Computed values

At the HSE06 level, Mn3ZnC in Pm-3m (-2.4% biaxial strain in the (110) plane) shows a computed VBM–CBM gap of 0.0 eV.
At the HSE06+D3 level, BeS (beryllium sulfide) in P-3m1 shows a V/N of 16 A^3/atom.
At the CHGNet 0.3.0 (machine-learned potential) level, Lu2AsBi in R-3m shows a lowest zone-centre optic mode frequency (negative when imaginary) of 40.57 1/cm.
According to SCAN, BaPdGe<sub>3</sub> in I4mm (at 1 GPa) has a D(E) averaged from about 0.2 eV below to about 0.2 eV above E<sub>F</sub> of 0.363 states/eV per atom.
According to PBEsol, In<sub>2</sub>PSb in P3m1 has a computed VBM–CBM gap of 0.0 eV.
According to PET-OMat-S (machine-learned potential), Ga2Sc2AlN5 in R3m has a bulk elastic modulus of 202 GPa.
At the PET-OMat-S (machine-learned potential) level, Mn<sub>2</sub>IrSn in F-43m (remark: not the ground state) shows a V/N of 16 A^3/atom.
According to r²SCAN+D3(BJ)-ATM, Ca<sub>4</sub>Bi<sub>2</sub>O in I4/mmm (+3% shear strain between [100] and [001]) has a strain energy E<sub>s</sub> of 2.086 meV atom⁻¹ and a shear stress component of 0.855 GPa.
At the PBEsol+U level, Tl2CdZnF6 in P4/mmm (at 4 GPa) shows a computed VBM–CBM gap of 3.4 eV.
According to HISS, Ti<sub>2</sub>SiN in P6<sub>3</sub>/mmc has a computed VBM–CBM gap of 0.0 eV.
At the r²SCAN level, Ta<sub>3</sub>AlC<sub>2</sub> MAX phase (at 8 GPa) shows a lowest zone-centre optic mode frequency (negative when imaginary) of 53.24 1/cm.
According to SevenNet-l3i5 (machine-learned potential), RbCdInF6 in P312 has a bulk elastic modulus of 27 GPa.
According to r²SCAN+D3(BJ)-ATM, YGaAl<sub>2</sub>N<sub>4</sub> in Pmm2 (+1.2% uniaxial strain along [010]) (remark: without LO-TO splitting) has an ω<sub>max</sub>(Γ) of 729 1/cm.
At the r²SCAN+D4 level, MgCd3S3Se in P3m1 (-1.2% biaxial strain in the (0001) plane) shows an average ε<sub>∞</sub> of 5.147 and a directionally averaged long-wavelength refractive index of 2.269.
At the WC level, Pd in Fm-3m shows a D(E) averaged from about 0.2 eV below to about 0.2 eV above E<sub>F</sub> of 2.226 states/eV per atom and a ⟨v<sub>F</sub>⟩ of 2.933 10⁵ m/s.
According to r²SCAN, SiB in R3m has a density of 3.176 g cm⁻³, an average nearest-neighbor distance of 1.943 Å, a unit cell dimension a of 2.961 Å, a c of 16.07 Å and an average distance from the Si site to the atoms in its nearest-neighbour shell of 2.299 Å.